First-principles data

## Hf₃Zr₂Si₄ (1 1 2) surface (P4₁2₁2)
r²SCAN results
surface energy γ: 2.22 J/m²

## Y₅Au₂Si₂ (0 0 1) surface (Cmce)
r²SCAN results
surface energy γ: 1.23 J/m²

## Cu₂CdSnSe₂S₂ (1 0 0) surface (C2)
r²SCAN+rVV10 results
surface energy γ: 0.44 J/m²

## Cu2BeSnS4 (I-4), (101) surface
r²SCAN results
remark: may be polar
surface energy γ: 0.59 J/m²

## eta-AuSn₄ (1 1 1) surface (Ccce)
r²SCAN results
surface energy γ: 0.43 J/m²

## half-Heusler MgNiSb (F-43m), (100) surface, no spin
r²SCAN results
surface energy γ: 1.23 J/m²

## S₄N₂ (1 1 1) surface (P4₂nm)
r²SCAN results
surface energy γ: 0.06 J/m²

## HgSnGeAsP (1 0 1) surface (Pm)
r²SCAN results
surface energy γ: 0.39 J/m²

## gamma-TiAl (1 1 0) surface
r²SCAN results
surface energy γ: 1.69 J/m²

## SrMg2F6 (P-31m), (11-20) surface
r²SCAN results
surface energy γ: 0.77 J/m²

## orthorhombic Ca2Si (Pnma), (102) surface
r²SCAN results
surface energy γ: 0.84 J/m²

## Ag₂CdGeSe₄ (1 0 1) surface (I-4)
r²SCAN results
surface energy γ: 0.30 J/m²

## Pd₃CdH (2 2 1) surface (Pm-3m)
r²SCAN results
surface energy γ: 1.32 J/m²

## Sc₄CO (1 1 0) surface (Imma)
r²SCAN results
surface energy γ: 1.24 J/m²

## Nd2Co3Al9 (Cmcm), (100) surface, no spin
r²SCAN results
surface energy γ: 1.58 J/m²

## CeGa₂ (11-22) surface (P6/mmm)
r²SCAN results
surface energy γ: 1.15 J/m²

## Sr₂AgAl₃ (0 0 1) surface (Cm)
r²SCAN results
surface energy γ: 0.54 J/m²

## CsSn₆Te₈ (10-10) surface (P-3)
r²SCAN+rVV10 results
surface energy γ: 0.30 J/m²

## SrMn₂F₆ (2-1-12) surface (P-31m)
r²SCAN+U results
surface energy γ: 0.52 J/m²

## Mg₄TeSe₂S (1 0 2) surface (I-42m)
r²SCAN results
surface energy γ: 0.51 J/m²

## KAlTiO₄ (10-10) surface (P31c)
r²SCAN results
remark: may be polar
surface energy γ: 1.47 J/m²

## Sc₅Se₅S (2 0 -1) surface (C2/m)
r²SCAN results
surface energy γ: 0.57 J/m²

## Ca₂Pt₃Al₉ (1 0 0) surface (Cmcm)
r²SCAN results
surface energy γ: 1.36 J/m²

## Mn₄RuAl₅ (1 1 0) surface (P4/m)
r²SCAN results
surface energy γ: 1.89 J/m²